DFT results

| Crystal | Space group | System | Method | Remark | Theoretical energy band gap [eV] | measured |
|---|---|---|---|---|---|---|
| rhombohedral Al2PAs | R3m | (11-20)-oriented surface, 3.9 Å thick layer | HSE06 | - | 2.82 | - |
| tetragonal Hf3C2N | I4/mmm | (001)-oriented surface, 13.7 Å thick layer | PBE | - | 0.00 | - |
| rock-salt ytterbium monosulfide | - | (001)-oriented surface, 8.5 Å thick layer | HSEsol | 4f levels left out | 3.04 | bulk YbS (Fm-3m): band gap 1.0 eV (approximate) |
| orthorhombic InAl2P2As | Imm2 | - | HSE06@PBE | - | 1.88 | - |
| monoclinic W2SSe3 | C2/m | - | HSE06@PBE | - | 1.36 | - |
| Ge3H | - | ultrathin sheet, H → Br in the outermost H layer | PBEsol | - | 0.26 | - |
| tetragonal Mg4SiGe | P4/mmm | (101)-oriented surface, 7.2 Å thick layer | LDA | - | 0.60 | - |
| InGa3Se4 | Cm | sheet, 1 layer | rev-vdW-DF2 | - | 1.68 | - |
| monoclinic gallium aluminum selenide (GaAlSe3) | Cc | (010)-oriented surface, 13.7 Å thick layer | PBE | - | 1.45 | - |
| zirconium oxide | - | (100)-oriented film, t ≈ 7 Å, outermost O atoms replaced with Se | HSE06@PBE | doubtful: the step to a band edge, which was taken from another method's bands, may not hold here | 1.23 | - |
| trigonal indium aluminum gallium phosphide (In4AlGa3P8) | P3m1 | - | PBEsol | - | 0.84 | - |
| wurtzite aluminum arsenide | P63mc | (10-10)-oriented surface, 3.4 Å thick layer | HSE06 | - | 3.25 | bulk AlAs (zincblende, F-43m): band gap 2.15 eV (298 K) |
| tetragonal titanium vanadium oxide (TiVO4) | P-421m | (100)-oriented surface, 9.1 Å thick layer | WC | - | 0.00 | - |
| orthorhombic GeSi5 | Imm2 | - | GLLB-SC | - | 0.99 | - |
| CuPt-ordered InGaP2 | R3m | (11-20) surface, 8.0 Å film | HSE06@PBE | - | 1.96 | bulk Ga0.5In0.5P (CuPt-ordered, R3m): band gap 1.85 eV (298 K, ordered alloy, smallest gap observed) |
| rhombohedral silver lithium chloride (AgLiCl2) | R-3m | - | HSE06@PBE | - | 4.15 | - |